DFT results

(1 0 0) Ga₂AgRh₂ surface (space group P4/mbm), thickness t = 3.5 Å
functional: r2SCAN
work function Φ: 4.24 eV

MgCd₄S₃TeSe (space group Cm)
functional: r2SCAN
formation enthalpy: -0.85 eV/atom

rock-salt hafnium carbide (space group Fm3̄m), Ir_Hf, 1 out of 16
functional: r2SCAN
mean density of states in a window of roughly ±0.4 eV centred on E_F: 0.232 states/eV per atom

SrHf14Si9 (space group C2/m), middle pair
functional: r2SCAN
mean density of states in a window of roughly ±0.4 eV centred on E_F: 0.503 states/eV per atom

(0 1 0) PdPtTe₂Se₂ surface (space group P2₁/c), thickness t = 16.3 Å
functional: LDA
remark: doubtful: it includes the strain energy of another functional's geometry
E_surf: 0.64 J/m^2

Sr2Bi2O2Te3 (space group C2/m)
functional: PBEsol
formation enthalpy: -1.40 eV/atom

Mg2Pb2Se3Te (space group P1)
functional: PBEsol
remark: doubtful: it relaxed to a cell whose proportions differ from the given one's by over 8%
formation enthalpy: -0.76 eV/atom

tantalum disulfide (space group R3̄m), Au_Ta, 1 out of 8
functional: PET-OMAD-S (machine-learned potential)
remark: doubtful: it includes the strain energy of another functional's geometry
substitution energy E_sub: 4.45 eV

Al₈Pd₄FeMn (space group P2/m)
functional: AM05
remark: doubtful: it includes the strain energy of another functional's geometry
excess enthalpy over a mechanical mixture of R3̄m MnPd₂Al₄ and R3̄m FePd₂Al₄: 2.317 meV/atom

HfZrCS (space group R3m), (11-20) surface, 10.1 Å film
functional: r2SCAN+rVV10
work function Φ: 3.59 eV

CdMg₂CaSe₄ (space group I4/mmm)
functional: HSE06
formation enthalpy: -1.36 eV/atom

(1 0 0) NaRbO surface (space group P4/nmm), thickness t = 8.1 Å
functional: PBEsol
electron affinity χ: 1.35 eV